Calculated properties

C4Nb2TaW in R3m by DFT-PBEsol => lowest optical phonon at the zone centre (negative if imaginary) 75.45 cm⁻¹
Ta2V3W in R-3m by PET-OMAD-S (machine-learned potential) => lowest optical phonon at the zone centre (negative if imaginary) 132.3 cm⁻¹
arsenic trichloride in R-3 by rev-vdW-DF2 => lowest optical phonon at the zone centre (negative if imaginary) 52.87 cm⁻¹
Br4Cl2LiRbTe in C2 by MACE-MPA-0+D3(BJ) (machine-learned potential) => lowest optical phonon at the zone centre (negative if imaginary) 15.43 cm⁻¹
PdSr5 in P4/mmm by SevenNet-0 (machine-learned potential) => lowest optical phonon at the zone centre (negative if imaginary) 24.04 cm⁻¹
Ni4Ti3 in I4/mmm by DFT-PBEsol => lowest optical phonon at the zone centre (negative if imaginary) 109.1 cm⁻¹
Cl6K2Pu in P-3m1 by PET-OMat-S (machine-learned potential) => lowest optical phonon at the zone centre (negative if imaginary) -43.48 cm⁻¹
Al4AsP3S8Se8 in C2 by PET-OMat-S (machine-learned potential) => lowest optical phonon at the zone centre (negative if imaginary) 44.06 cm⁻¹
AgAu3Sb in C2/c by DFT (r2SCAN) => lowest optical phonon at the zone centre (negative if imaginary) 13.54 cm⁻¹
B4MoRe2 in Immm by PET-OMat-S (machine-learned potential) => lowest optical phonon at the zone centre (negative if imaginary) -133.2 cm⁻¹
Mo3Nb2Ru3 in Cmmm by PET-OMat-S (machine-learned potential) => lowest optical phonon at the zone centre (negative if imaginary) 56.82 cm⁻¹
FeSi2Ti2 in Immm by PET-OMat-S (machine-learned potential) => lowest optical phonon at the zone centre (negative if imaginary) 148.6 cm⁻¹
Al6Nb in C2/m by PET-OMAD-S (machine-learned potential) => lowest optical phonon at the zone centre (negative if imaginary) 97.55 cm⁻¹
CsCuF6Sc in P312 by SevenNet-0 (machine-learned potential) => lowest optical phonon at the zone centre (negative if imaginary) -98.84 cm⁻¹
AlIr7 in I4/mmm by DFT-PBEsol => lowest optical phonon at the zone centre (negative if imaginary) 101.5 cm⁻¹
In3SSe2 in P3m1 by MACE-MPA-0+D3(BJ) (machine-learned potential) => lowest optical phonon at the zone centre (negative if imaginary) 14.33 cm⁻¹